- tetragonal yttrium bismuth telluride (Y₅Bi₄Te) [I4/m, no. 87], (110) facet, 13.9 Å thick film: r²SCAN surface energy 0.85 J/m2
- rhombohedral perovskite lanthanum gallate, tantalum substituting for lanthanum, sublattice concentration 1/8: r²SCAN lattice constant a 5.512 Å, lattice constant c 13.41 Å, mean distance from the doped site to its 3 nearest neighbours 2.164 Å, change in volume per atom -0.280 %
- tetragonal Ru-Pt compound RuPt₄ [I4/m, no. 87], neutral platinum vacancy, Pt-rich case, periodic cell with 30 atoms: HSE (remark: doubtful: it includes the strain energy of another functional's geometry) formation energy 1.28 eV
- CaPd4Ga2Al [R-3m], (10-10) surface, 5.0 Å film: r²SCAN+D3(BJ) calculated band gap 0.00 eV